First-principles data

| Crystal | Space group | System | Theory | Calculated direct gap E<sub>g</sub>,dir [eV] |
|---|---|---|---|---|
| Ga2TeS | R3m | -2% uniaxial strain along [1-100] | PBEsol+D3 | 0.459 |